First-principles data

crystal  space group  theory  remark  result  lab value
Cs₂Co₂O₅  Cmcm  r2SCAN+U  -  max. atomic moment 2.80 μB; magnetization 0.00 T; energetic preference for ferromagnetism over the lowest-lying alternative ordering -373 meV per magnetic atom  -
manganese tantalate  P3̄1m  r2SCAN+U  -  max. atomic moment 4.34 μB; magnetization 0.00 T; energetic preference for ferromagnetism over the lowest-lying alternative ordering -4.2 meV per magnetic atom  -
MgV₂H₇  I4mm  r²SCAN  -  max. atomic moment 1.50 μB; magnetization 0.00 T; unsigned degree of spin polarisation at EF 0.0 %  -
LiCr₂O₄  Pmc2₁  r2SCAN+U  -  max. atomic moment 2.22 μB; magnetization 0.88 T; energetic preference for ferromagnetism over the lowest-lying alternative ordering 11 meV per magnetic atom  -
Sc₃Zr₃BeP₂  P6̄2m  r²SCAN  -  max. atomic moment 0.19 μB; magnetization 0.15 T; unsigned degree of spin polarisation at EF 23 %; energetic preference for ferromagnetism over the lowest-lying alternative ordering 7 meV per magnetic atom  -
CaFe3O(PO4)3  P21/m  r2SCAN+U  the magnetic order is undecided  max. atomic moment 4.02 μB; magnetization 0.24 T; energetic preference for ferromagnetism over the lowest-lying alternative ordering -72 meV per magnetic atom  -
CaFeAs  Pnma  r²SCAN  the magnetic order is undecided  max. atomic moment 2.98 μB; magnetization 0.59 T; unsigned degree of spin polarisation at EF 98 %; energetic preference for ferromagnetism over the lowest-lying alternative ordering 3.3 meV per magnetic atom  -
La2GaMoO6  P21/c  r²SCAN  -  max. atomic moment 1.43 μB; magnetization 0.00 T; energetic preference for ferromagnetism over the lowest-lying alternative ordering -176 meV per magnetic atom  -
Mn₂WN₄  Fd3̄m  r²SCAN  -  max. atomic moment 3.34 μB; magnetization 1.22 T; unsigned degree of spin polarisation at EF 80 %; energetic preference for ferromagnetism over the lowest-lying alternative ordering 28.1 meV per magnetic atom  -
KFeWO₅  P321  r2SCAN+U  -  max. atomic moment 3.68 μB; magnetization 0.00 T; energetic preference for ferromagnetism over the lowest-lying alternative ordering -138 meV per magnetic atom  -
LiCrMoCl₇  C2  r²SCAN  the magnetic order is undecided  max. atomic moment 2.73 μB; magnetization 0.00 T; energetic preference for ferromagnetism over the lowest-lying alternative ordering -26 meV per magnetic atom  -
cobalt(III) fluoride  C2  r2SCAN+U  -  max. atomic moment 3.11 μB; magnetization 0.17 T; energetic preference for ferromagnetism over the lowest-lying alternative ordering -121 meV per magnetic atom  CoF3 (R-3c): ordered moment = 4.4 μB (for Co, 4.2 K)